DFT results

We ran ωB97M-V/SMD//B3LYP-D4 on the aqueous cleavage of the Si-Ge bond of SiH2(OH)-Ge(SiH3)3 (a cluster model of SiGe) by HF2⁻ (3 further explicit waters, etchant at 1 mol/L, associative path) (remark: this method missed its lab check) and found that its relative Gibbs energy of the pre-reactive complex (25 °C, separated reactants as zero) is 16.3 kJ mol⁻¹, its relative Gibbs energy of intermediate 1 (adduct, 25 °C, separated reactants = 0) is 26.1 kJ mol⁻¹, its relative Gibbs energy ΔG of INT2 (bond cleaved, incoming group bound to the central atom, 25 °C, separated reactants as zero) is -2.2 kJ mol⁻¹, its Gibbs free energy change at 25 °C from the isolated reactants to the third transition state (transfer of hydrogen) is 17.2 kJ mol⁻¹ and its G_rel of the product complex (25 °C, reference: infinitely separated reactants) is -82.9 kJ mol⁻¹.